[DFT (r2SCAN)] glassy InGaZnO4, Zn atom (with a share of the trapped electrons; neighbours O at 1.87 and 2.07 Å; H at 2.20 Å; nearest metal Ga at 2.32 Å; 1.87 Å from the defect) at an O vacancy holding one H (charge -1; as H on metal; the missing O was bonded to 1 Ga and 2 Zn; nearest metals Zn at 1.9 Å, Ga at 2.0 Å, Zn at 2.1 Å, Ga at 2.6 Å and Zn at 2.9 Å) (remark: such values missed their lab check; a learned potential made the glass; metals trap two of the electrons, and in HSE06 such forms are almost never as stable as charge +1; includes a lasting rearrangement of the glass; the sign means little, as η is near 1): ⁶⁷Zn C_Q = -43.5 MHz, quadrupolar asymmetry parameter η_Q = 0.98